*CH<sub>3</sub>CH<sub>2</sub>OH → *CH<sub>3</sub>CHOH + *H on CH<sub>2</sub>CHCH<sub>2</sub>*-precovered Ru(0001), 2.9 CH<sub>2</sub>CHCH<sub>2</sub>* nm⁻², surface cell area 1.02 nm²
functional: RPBE//rev-vdW-DF2
remark: it binds differently on the clean surface
change in apparent activation energy relative to the clean surface, both measured from the gas phase: 0.68 eV

the reaction SiH4* → SiH3* + H* on Mo(110) precovered with 2.3 (Cp) per nm², 1.75 nm² cell
functional: rev-vdW-DF2
remark: this method missed its lab check on clean surfaces' barriers; the clean surface's value is doubtful; the clean surface's cell may differ in width
change in apparent activation energy relative to the clean surface, both measured from the gas phase: -0.04 eV

surface reaction CH<sub>3</sub>CH<sub>2</sub>I* → CH<sub>3</sub>CHI* + H* on the (111) face of rhodium at an initial methylcyclopentadienyl (MeCp) coverage of 1.9 nm⁻², surface cell area 1.57 nm²
functional: r²SCAN+rVV10//rev-vdW-DF2
remark: the same calculation in rev-vdW-DF2 missed its lab check on clean surfaces' barriers; only an estimate, as no saddle converged; the slab's lower magnetic state isn't used; the clean surface's cell may differ in width; the clean surface's value is doubtful; further bonds break past the saddle; the top lies below the separated reactants or products
change in apparent activation energy relative to the clean surface, both measured from the gas phase: 0.24 eV